| Compound | Symmetry | System | Theory | Result |
|---|---|---|---|---|
| YSe$_2$ (100) surface | P2$_1$/c, No. 14 | Se-terminated, with Y beneath, from the bulk band edges | r²SCAN | electron affinity χ 5.03 eV |
| Y$_{1.875}$Sb$_{0.125}$O$_3$ | Ia$\bar{3}$, No. 206 | chemically disordered alloy | r²SCAN | mean atomic volume 15.0 Å^3/atom |
| BaAu$_3$Ge (201) surface | P4/nmm, No. 129 | Ge-terminated, with Au beneath | r²SCAN | scalar surface stress ½ Tr f (positive if tensile) 0.7 N/m |
| AlZrSbO$_6$ (110) surface | P4$_2$nm, No. 102 | terminated by 2 O, with O beneath, from the bulk band edges | HSE06 | ionization energy 8.77 eV |